First-principles data

| Formula | Space group | Case | Functional | Remark | Result |
|---|---|---|---|---|---|
| Sc$_4$AuZnC$_2$ | P$\bar{6}$m2 | - | DFT (r2SCAN) | - | field gradient Vzz (Au) -5.01 ×10²¹ V/m²; field gradient's asymmetry (Au) 0.00; quadrupole coupling size (Au) 66.3 MHz; highest NQR line (Au) 33.1 MHz |
| YIrGe$_2$ | Immm | hole carriers | r2SCAN with spin–orbit coupling | The undoped crystal's own electrons and holes change the coefficient by 10 μV/K or more up to 10²¹ per cm³ at 300 K, up to 10²¹ at 600 K and up to 10²¹ at 900 K, and the second set's often at heavier doping and lower temperature too. Those values, of which some even have their sign reversed, hang on the overlap, and on giving electrons and holes the same relaxation time. HSE06 gives these bands no gap | Seebeck coefficient at 600 K (doping 1e+18 per cm³) -9 μV/K; Seebeck coefficient at 600 K (doping 1e+19 per cm³) -9 μV/K; Seebeck coefficient at 600 K (doping 1e+20 per cm³) -9 μV/K |
| MgGeF$_4$ | C2 | - | r2SCAN+rVV10 | - | rms displacement along one axis at 298 K (Mg) 0.109 Å; rms displacement along one axis at 298 K (Ge) 0.128 Å; rms displacement along one axis at 298 K (F) 0.134 Å |
| La$_2$MgZnS$_5$ | Cmc2$_1$ | - | HSE06 with spin–orbit coupling | - | undoped conductivity over relaxation time (a, 900 K) 2.5e-05 ×10¹⁸ per Ω m s; undoped conductivity over relaxation time (b, 900 K) 1.2e-05 ×10¹⁸ per Ω m s; undoped conductivity over relaxation time (c, 900 K) 2.2e-05 ×10¹⁸ per Ω m s |
| CuInSe2 | P-4m2 | - | HSE06 with spin–orbit coupling | - | undoped conductivity over relaxation time (a, 600 K) 0.0077 ×10¹⁸ per Ω m s; undoped conductivity over relaxation time (a, 900 K) 0.11 ×10¹⁸ per Ω m s; undoped conductivity over relaxation time (c, 600 K) 0.0081 ×10¹⁸ per Ω m s; undoped conductivity over relaxation time (c, 900 K) 0.12 ×10¹⁸ per Ω m s |
| HfCrIr$_2$ | P4/mmm | Ir-193 Mossbauer data | DFT (r2SCAN) | - | quadrupole splitting (Ir) 2.49 mm/s; field gradient Vzz (Ir) 15.5 ×10²¹ V/m²; field gradient's asymmetry (Ir) 0.51 |
| La$_2$Mg$_4$IrPd | Amm2 | Ir-193 Mossbauer data | DFT (r2SCAN) | - | quadrupole splitting (Ir) 4.71 mm/s; field gradient Vzz (Ir) 26.6 ×10²¹ V/m²; field gradient's asymmetry (Ir) 0.98 |
| Bi$_3$NiMn$_2$O$_9$ | C2/c | - | hybrid DFT (HSE06) | - | sizes of the largest moments within atomic spheres (Mn) 3.36 μB; sizes of the largest moments within atomic spheres (Ni) 1.70 μB |
| Ba$_3$SrMg$_2$ | P4/mmm | - | DFT (r2SCAN) | - | plasma frequency 2.20 eV; rms Fermi velocity 3.35 ×10⁵ m/s; resistivity times mean free path 36.0 ×10⁻¹⁶ Ω m²; lowest plasma frequency 1.59 eV; highest plasma frequency 2.46 eV; resistivity times mean free path along best axis 29.4 ×10⁻¹⁶ Ω m² |
| marcasite-type RuTe$_2$ | - | V$_\text{Te}$ defect | DD-RSH-CAM | - | transition level above valence band (-1/-2) 0.54 eV; transition level below conduction band (-1/-2) 0.41 eV |
| MgBeSe2 | I-42d | - | DFT (r2SCAN) | - | hole polaron mass 1.1 m_e |
| Ca$_2$LaNi$_8$Pt | R$\bar{3}$m | - | r2SCAN with spin–orbit coupling | - | orbital moments (spins along a, La) -0.007 μB |